With PBEsol, we obtain for MnReAu2Ga4 [No. 12] a density of states within about 0.4 eV of the Fermi level of 0.447 states/eV per atom, a spin polarisation near the Fermi level of -13.79 %, a largest spin moment on one atom of 3.073 μB and an energy of mixing from MnAuGa2 and ReAuGa2 in the Pmma structure of -19.70 meV/atom. Calculations on a (001)-oriented surface of WMoIrAg [No. 51] (9.8 Å film) with PBEsol yield a surface energy of 3.03 J/m2. With r2SCAN, we obtain for Ge5S2Se2Te [No. 160] a formation energy of -0.13 eV/atom. With BEEF-vdW, we obtain for the (100) surface of LaTeSe2O [P4/nmm] (4.1 Å film) a density of states within about 0.2 eV of the Fermi level of 0.276 states/eV per atom. Calculations on a (110)-oriented surface of LaPd2GeSb [No. 129] (6.7 Å film) with PBEsol yield a work function of 4.09 eV. Calculations on the (100) surface of Cs2N3Br [P4/mbm] (6.3 Å film) with PBEsol yield an ionization energy of 5.17 eV. Calculations on Ge11Si [No. 115] with LDA yield a calculated gap between filled and empty levels of 0.072 eV. Calculations on Ti substituting for Hf in a sheet of HfS2 (25% Ti) with rev-vdW-DF2 yield an electron affinity of 5.80 eV. Calculations on a (001)-oriented surface of Pt5Cu6Zn [No. 71] (17.1 Å film) with vdW-DF3-opt2 yield a density of states within about 0.2 eV of the Fermi level of 0.511 states/eV per atom. Calculations on As substituting for Ir in Cs2KIrBr6 [Fm-3m] (1 in 4) with LDA (remark: doubtful: it includes the strain energy of another functional's geometry) yield a substitution energy of -0.97 eV. Calculations on a (001)-oriented surface of Ni8SnAs2 [No. 2] (18.0 Å film) with PBEsol yield a surface energy of 1.73 J/m2. With PBEsol, we obtain for Ca2Mg3In2 [No. 2] a density of states within about 0.4 eV of the Fermi level of 0.554 states/eV per atom.